Calculated properties

Q: What does DD-PBE0 on HSE06 geometries give for a substitutional gold atom complexed with vanadium in an interstitial position in diamond cubic Si (charge +2, spin 1, about C2v symmetry, nucleus: Si with 4 Si at 2.35 to 2.41 Å and 1 V at 2.75 Å, 2.75 Å from the atom with the most spin)?
A: The local spin population from Voronoi analysis is 0.071 electrons.

Task: estimate the r2SCAN on r2SCAN+rVV10 geometries result for a Si atom (in a molecule with no bond to the surface; bonded to 3 O and C) of intact adsorbed Si(nPr)(OMe)3 on β-Si3N4(0001) slab terminated by 6.0 NH2 and 6.0 NH per square nanometer of surface (surface concentration Γ = 0.67 nm⁻²).
Answer: Bader effective charge of silicon in the ground state 3.09 e, final-state partial charge on Si from Bader analysis, including the charge of the core hole 2.92 e and screening electrons gained by the adsorbate with the core hole (Bader count, which overstates charge transfer) 0.05

Task: estimate the HISS result for W_Si close to the Si4O5N2–Si(001) interface (site in the amorphous Si4O5N2 film, 1.4 Å off interface 2, bonds to 1 nitrogen and 3 oxygen) (remark: one site in one model; shallow levels aren't counted; includes a wider rearrangement of the stack; its rebonding leaves an atom further out short of a bond).
Answer: stable defect charge at E_F − E_V = 0, with E_V that of Si 1 e and stable charge state at the Si CBM -1 e

Task: estimate the optB88-vdW//rev-vdW-DF2 result for Ru(PhEt)(chd) adsorbed on Ru(10-15) precovered with 5.9 CO per nm² (1.69 nm² cell, PhEt: ethylbenzene, chd: 1,3-cyclohexadiene) (remark: the same calculation in rev-vdW-DF2 missed its lab check on clean surfaces; a bond is so stretched that an adsorbate may be little more than its pieces; an adsorbate's ring lies on the surface, and has nearly left its metal).
Answer: adsorption energy ΔE_ads (exothermic negative) -4.26 eV

Task: estimate the DFT (r2SCAN) result for a carbon-on-oxygen substitution complexed with a titanium-on-zirconium substitution in monoclinic ZrO2 in P21/c (charge +2, on the O site with 3 Zr at 2.05 to 2.16 Å, atom: O with 1 C at 1.49 Å, 2 Zr at 2.21 to 2.22 Å and 1 Ti at 2.34 Å, 1.5 Å from the defect).
Answer: ground-state partial charge on oxygen from Bader analysis -1.22 e and change in O Bader charge relative to the perfect crystal 0.08 e

Q: What does ωB97M-V/SMD//B3LYP-D4 give for HF/H3PO4 attack on the Si–N bond of Si(OSiH3)2(NH2)–NHSiH3 (SiON cluster model) in water (with 3 extra water molecules treated explicitly, 1 mol L⁻¹ preassembled etchant, via an associative pathway) (remark: this method missed its lab check)?
A: The Gibbs free energy of TS7 relative to separated reactants (Si–N cleavage, 25 °C) is -24.5 kJ/mol and the ΔG of the product complex vs. separated reactants (25 °C) is -75.9 kJ/mol.

Q: What does RPBE-D3//r2SCAN+rVV10 give for hexafluoroacetylacetone (enol) adsorbed on a free monolayer of WSe2 (0.66 intact molecules per nm²) (remark: not checked against measurements)?
A: The adsorbate binding energy E_b (more negative = stronger binding) is -0.49 eV.

Task: estimate the LAK on r2SCAN geometries result for MgZnO2 (Pmc21) with 12.5% of the Mg sites occupied by Ga (2.6×10²¹ cm⁻³) (ordered alloy supercell, periodic charge-neutral doping, pristine r2SCAN lattice constants, SOC not included) (remark: the same calculation in HSE06 missed its lab check).
Answer: shift of the absorption onset to higher energy on filling the rigid bands of the undoped host with as many electrons 1.577 eV, rigid-band conductivity effective mass of the pure host at the same free-electron density 0.596 mₑ and unscreened free-carrier plasma energy from rigid filling of the undoped host's conduction bands to the same electron concentration 2.47 eV

Q: What does hybrid DFT (HSE06) give for F on O's site next to Sc on Mg's site in MgO in Fm-3m (charge 0, spin 1, about Cs symmetry, nucleus: O with 6 Mg at 2.10 to 2.14 Å, 3.59 Å from the atom with the most spin, mean of 2 alike) (remark: the ground state is unsure)?
A: The spin-up minus spin-down p occupation in the atom's PAW sphere is 0.008 electrons.

Task: estimate the rev-vdW-DF2 result for H2O adsorbed on the (111) face of iridium already covered with 1.9 cyclopentadienyl ligands per square nanometer (1.61 nm² surface supercell) (remark: this method missed its lab check on clean surfaces; the layer rearranges into a lower form than its reference; the clean surface's cell may differ in width; it binds differently on the clean surface).
Answer: change in adsorption energy relative to the clean surface (positive = weaker binding) 0.13 eV

Q: What does CCSD(T)//ωB97X-D3(BJ) give for the gas-phase dissociative electron attachment e⁻ + SeH(OSiMe3) → Se(OSiMe3) + H⁻ (remark: not checked against measurements)?
A: The E_th (thermochemical, 0 K) is 2.26 eV.

Task: estimate the rev-vdW-DF2//r2SCAN+rVV10 result for the reaction WCl5 → WCl4* + Cl* (dissociative adsorption) on bare Ta(110) (1.23 nm² cell) (remark: not checked against measurements; other bonds change too).
Answer: reaction energy with the separated reactants as the zero of energy, to the product -8.76 eV

Q: What does LDA on r2SCAN+rVV10 geometries give for a shorted capacitor of polar (Pca21) Hf0.5Zr0.5O2 (111) between Ir(111) electrodes (6 cation planes thick, ordered alloy, fcc Ir strained to fit the film, abrupt single-domain model, polarization counted from cubic fluorite, with 1/2 F added for each outermost cation at its top interface, polarized away from the top interface) (remark: not checked against measurements)?
A: The top-contact Schottky barrier for electrons minus that of the stoichiometric contact is 0.20 eV.

Task: estimate the DFT (PBEsol) result for Mg-Ge codoped zincblende GaN with 16.7% and 16.7% of the cations replaced, respectively (fully relaxed, single Ga32Mg8Ge8N48 SQS) (remark: not checked against measurements).
Answer: a lattice parameter 4.520 Å

Q: What does HSE06 ΔSCF give for a Ga atom (bonded to 2 N at 2.18 to 2.21 Å with an angle of 94°; 2.6 Å from the defect's centre; 0.2 Å into the GaN from the interface at the Ga face (0001) of GaN) at an N vacancy with added O (charge -1; 1.4 Å into the GaN from the interface at the Ga face (0001) of GaN) in a stack of SiO2 on polar-face GaN (remark: atoms' shifts narrowly missed their lab check; one small model of the interface)?
A: The E_B(Ga 2p, with defect) − E_B(Ga 2p, same atom without defect) is -1.92 eV.

Task: estimate the DFT (r2SCAN) result for interstitial Ni in amorphous InGaZnO4 (in the +2 charge state, mean over the most stable site of each cell) (remark: a learned potential made the glass).
Answer: electrons lost by Ni according to Bader charge analysis 1.27 e and total spin moment M_tot 2 Bohr magnetons